Computed values

Calculations on a Ga atom (bonded to 4 O; 3.41 Å from the defect) at interstitial H (charge +1; as a hydroxyl; nearest metals Zn at 2.5 Å, Ga at 2.7 Å, In at 2.8 Å, Zn at 2.9 Å and Zn at 3.0 Å) in reduced-density amorphous InGaZnO4 (ρ = 5.53 g cm⁻³) with HSE06 on r²SCAN geometries (remark: such values missed their lab check; a learned potential made the glass) yield a ⁷¹Ga C_Q of -29.4 MHz. With HSE06 on r²SCAN geometries, we obtain for a Ga atom (bonded to 4 O at 1.83 to 1.87 Å) in a-InGaZnO (In:Ga:Zn = 1:3:2) (defect-free quenched configuration #3) (remark: such values missed their lab check; a learned potential made the glass; the sign means little, as η is near 1) a ⁷¹Ga C_Q of -14.6 MHz. With r²SCAN with semicore states, we obtain for a Ga atom (bonded to 4 O at 1.82 to 1.86 Å) in a-GaZnO (Ga:Zn = 1:2) (defect-free quenched configuration #2) (remark: such values missed their lab check; a learned potential made the glass) a ⁷¹Ga C_Q of 8.2 MHz. With r²SCAN, we obtain for a Ga atom (bonded to 4 O; 3.09 Å from the defect) at interstitial H (charge -1; as H on metal; nearest metals Zn at 1.7 Å, In at 2.0 Å, In at 2.6 Å, Zn at 3.0 Å and Ga at 3.1 Å) in a-InGaZnO (In:Ga:Zn = 5:1:6) (remark: such values missed their lab check; a learned potential made the glass; usually not the lowest form at this charge) a ⁷¹Ga C_Q of -15.0 MHz and a η_Q of 0.33. With r²SCAN with semicore states, we obtain for a Ga atom (bonded to 4 O at 1.83 to 1.94 Å) in non-crystalline Ga2O3 (defect-free quenched configuration #3) (remark: such values missed their lab check; a learned potential made the glass) a ⁷¹Ga C_Q of 23.9 MHz. With HSE06 on r²SCAN geometries, we obtain for a Ga atom (with a share of the trapped electrons; neighbours O at 1.84, 1.91 and 1.92 Å; nearest metal In at 2.84 Å; 1.83 Å from the defect) at an O vacancy (charge 0; the missing O was bonded to 2 In, 1 Ga and 1 Zn; nearest metals Ga at 1.8 Å, In at 2.1 Å, In at 2.1 Å, Zn at 2.5 Å and Ga at 3.5 Å) in a-InGaZnO (In:Ga:Zn = 5:1:3) (remark: such values missed their lab check; a learned potential made the glass) a ⁷¹Ga C_Q of -18.8 MHz and a η_Q of 0.58. Calculations on a Ga atom (bonded to 4 O; 3.31 Å from the defect) at an O vacancy holding one H (charge +1; as H on metal; the missing O was bonded to 3 In and 1 Ga; nearest metals In at 2.2 Å, In at 2.3 Å, Zn at 2.8 Å, In at 2.8 Å and Ga at 3.3 Å) in amorphous In-Ga-Zn oxide (In:Ga:Zn = 4:1:1) with r²SCAN (remark: such values missed their lab check; a learned potential made the glass; the sign means little, as η is near 1) yield a ⁷¹Ga C_Q of 18.0 MHz and a η_Q of 0.92. With LAK on r²SCAN geometries, we obtain for a Ga atom (bonded to 4 O; 3.45 Å from the defect) at interstitial H (charge -1; as H on metal; nearest metals In at 1.8 Å, In at 2.0 Å, Ga at 3.3 Å, Ga at 3.4 Å and Ga at 3.5 Å) in a-InGaO (In:Ga = 3:1) (remark: such values missed their lab check; a learned potential made the glass; usually not the lowest form at this charge; includes a lasting rearrangement of the glass) a ⁷¹Ga C_Q of -18.8 MHz. Calculations on a Ga atom (bonded to 4 O at 1.82 to 1.87 Å) (the lower in coupling of 2 such) in a-InGaZnO (In:Ga:Zn = 2:2:1) (defect-free quenched configuration #8) with HSE06 on r²SCAN geometries (remark: such values missed their lab check; a learned potential made the glass) yield a ⁷¹Ga C_Q of 17.9 MHz. With LAK on r²SCAN geometries, we obtain for a Ga atom (bonded to 3 O and 1 H; to 4 O without the defect; 1.64 Å from the defect) at an O vacancy holding two H (charge +2; as one H on metal and a hydroxyl; the missing O was bonded to 2 Ga and 1 Zn; nearest metals Ga at 1.7 Å, Ga at 2.1 Å, Zn at 2.2 Å, Zn at 3.3 Å and Zn at 3.5 Å) in amorphous Ga-Zn oxide (Ga:Zn = 1:1) (remark: such values missed their lab check; a learned potential made the glass) a ⁷¹Ga C_Q of 18.1 MHz. With LAK on r²SCAN geometries, we obtain for a Ga atom (bonded to 5 O; 2.75 Å from the defect) at interstitial H (charge -1; as H on metal; nearest metals Ga at 1.6 Å, Zn at 2.1 Å, Ga at 2.7 Å, Ga at 3.1 Å and Ga at 3.2 Å) in amorphous In-Ga-Zn oxide (In:Ga:Zn = 1:2:1) (remark: such values missed their lab check; a learned potential made the glass; usually not the lowest form at this charge; includes a lasting rearrangement of the glass) a ⁷¹Ga C_Q of -15.9 MHz. Calculations on a Ga atom (bonded to 4 O; 2.53 Å from the defect) at interstitial H (charge -1; as H on metal; nearest metals Zn at 1.7 Å, Zn at 1.7 Å, Ga at 2.5 Å, Zn at 3.0 Å and Ga at 3.2 Å) in a-InGaZnO (In:Ga:Zn = 1:1:2) with HSE06 on r²SCAN geometries (remark: such values missed their lab check; a learned potential made the glass; usually not the lowest form at this charge) yield a ⁷¹Ga C_Q of -26.4 MHz. Calculations on a Ga atom (bonded to 4 O; 2.65 Å from the defect) at interstitial H (charge +1; as a hydroxyl; nearest metals In at 2.5 Å, Ga at 2.7 Å, In at 2.7 Å, In at 2.8 Å and In at 3.1 Å) in a-InGaZnO (In:Ga:Zn = 2:1:1) with LAK on r²SCAN geometries (remark: such values missed their lab check; a learned potential made the glass) yield a ⁷¹Ga C_Q of -18.3 MHz. With HSE06 on r²SCAN geometries, we obtain for a Ga atom (bonded to 4 O; 2.67 Å from the defect) at interstitial H (charge -1; as H on metal; nearest metals Ga at 1.6 Å, Zn at 2.5 Å, Ga at 2.7 Å, In at 2.9 Å and In at 3.3 Å) in a-InGaZnO (In:Ga:Zn = 1:4:1) (remark: such values missed their lab check; a learned potential made the glass; usually not the lowest form at this charge) a ⁷¹Ga C_Q of 22.1 MHz. Calculations on a Ga atom (bonded to 4 O at 1.80 to 1.86 Å) in a-InGaZnO (In:Ga:Zn = 3:1:1) (defect-free quenched configuration #2) with HSE06 on r²SCAN geometries (remark: such values missed their lab check; a learned potential made the glass) yield a ⁷¹Ga C_Q of 26.4 MHz. With r²SCAN, we obtain for a Ga atom (bonded to 4 O at 1.80 to 1.86 Å) in a-InGaZnO (In:Ga:Zn = 2:1:3) (defect-free quenched configuration #1) (remark: such values missed their lab check; a learned potential made the glass) a ⁷¹Ga C_Q of -10.8 MHz and a η_Q of 0.59.